First-principles data

clean Cu(111), tetrakis(dimethylamido)hafnium adsorbed on a full inhibitor layer of 1,3-diisopropylimidazol-2-ylidene (bound by IiPr → IiPr*; 1.3 per nm²), less one molecule per cell,, 1.48 nm² cell, gas at 10 Pa / transition-state theory on r2SCAN+rVV10 (remark: not checked against measurements; with estimated vibrations) / log10 of the equilibrium fractional coverage by the intact molecule, ignoring reactions (250 °C): -3.4
amorphous HfO2 with 6.7 OH per nm², Si3H8 adsorbed, 1.19 nm² cell / r2SCAN+rVV10 (remark: one patch of a glass that a learned potential made) / shortest distance from the molecule's H to the surface's Hf: 2.64 Å
clean W(110), reaction MoCl5 → MoCl4* + Cl* at a full inhibitor layer of (3-aminopropyl)triethoxysilane (bound by APTES → SiC7H18NO2* + C2H5O*; 1.3 per nm²), 1.48 nm² cell, gas at 10 Pa / transition-state theory on r2SCAN+rVV10 (remark: not checked against measurements; from a constrained structure, not a true saddle; the reference layer relaxed to a lower form; with estimated vibrations) / log10 of the reaction probability per collision (400 °C): 0.0
NH2/NH-terminated amorphous Si3N4 (4.3 NH2/nm², 4.3 NH/nm²), reaction N-H* + Hf(NMe2)4 → N-Hf(NMe2)3* + HNMe2 (Hf(NMe2)4 = tetrakis(dimethylamido)hafnium) at a full inhibitor layer of (3-aminopropyl)triethoxysilane (bound by APTES → SiC9H22NO3* + H*; 1.7 per nm²), 1.16 nm² cell, gas at 10 Pa / transition-state theory on optB88-vdW//r2SCAN+rVV10 (remark: not checked against measurements; an unconfirmed saddle; its edge-sharing tetrahedra may be unusually reactive; one patch of a glass that a learned potential made; the reference layer relaxed to a lower form; the separated products may be too high; the slab has a lower form; with estimated vibrations) / log10 of the net rate per site in s⁻¹, ignoring competing reactions (150 °C): -6.0 / log10 of the net rate per site in s⁻¹, ignoring competing reactions (250 °C): -6.3 / log10 of the net rate per site in s⁻¹, ignoring competing reactions (350 °C): -6.6
a-SiO2 slab with 4.1 surface OH per nm², reaction O-H* + LaCp3 → O-La(C5H5)2* + CpH (LaCp3 = tris(cyclopentadienyl)lanthanum) at a full inhibitor layer of (dimethylamino)trimethylsilane (bound by SiMe3(NMe2) + H* → SiC3H9* + C2H7N; 2.8 per nm²), less one molecule per cell,, 1.45 nm² cell, gas at 10 Pa / transition-state theory on r2SCAN+rVV10 (remark: not checked against measurements; one patch of a glass that a learned potential made; the slab has a lower form; with estimated vibrations) / Arrhenius activation energy of the reaction from the adsorbed state (250 °C): 0.62 eV / log10 of the prefactor of the reaction from the adsorbed state in s⁻¹ (250 °C): 11.5 / log10 of the rate constant of the reaction from the adsorbed state in s⁻¹ (250 °C): 5.5 / log10 of the reverse rate constant in s⁻¹ (250 °C): 8.6 / log10 of the reaction probability per collision (250 °C): -3.4
clean Rh(111), reaction Ru(EtCp)2 → C14H17Ru* + H* (by C-H scission; Ru(EtCp)2 = bis(ethylcyclopentadienyl)ruthenium) at a full inhibitor layer of butanethiol (bound by BuSH → C4H9S* + ½ H2; 7.0 per nm²), 0.99 nm² cell / optB88-vdW//r2SCAN+rVV10 (remark: not checked against measurements; a surface atom is drawn up, over an unknown barrier; from a constrained structure, not a true saddle; its electronic state is in doubt; r2SCAN+rVV10's magnetism here may be an artefact) / transition-state energy (relative to the separated reactants): 4.40 eV / activation barrier (from the adsorbed state): 5.23 eV / shift of the transition-state energy by the inhibitor (inhibited less uninhibited surface, each at its best site): 5.77 eV
clean Mo(110), MoCl5 adsorbed on a full inhibitor layer of butyltrihydroxysilane (bound by Si(nBu)(OH)3 → SiC4H11O3* + ½ H2; 5.2 per nm²), less one molecule per cell,, 1.54 nm² cell, gas at 10 Pa / transition-state theory on optB88-vdW//r2SCAN+rVV10 (remark: not checked against measurements; each molecule is taken to wait as the bound ion; the adsorbed precursor is ionized, so this holds only at about one per cell; the reference layer relaxed to a lower form; with estimated vibrations) / log10 of the equilibrium fractional coverage by the intact molecule, ignoring reactions (400 °C): -0.9
bare Ru(0001), H2 adsorbed on a full inhibitor layer of butyltrihydroxysilane (bound by Si(nBu)(OH)3 → SiC4H11O3* + ½ H2; 5.1 per nm²), 1.57 nm² cell, gas at 10 Pa / transition-state theory on optB88-vdW//r2SCAN+rVV10 (remark: r2SCAN+rVV10 missed its lab check on layers' densities and losses) / log10 of the equilibrium fractional coverage by the intact molecule, ignoring reactions (250 °C): -10.6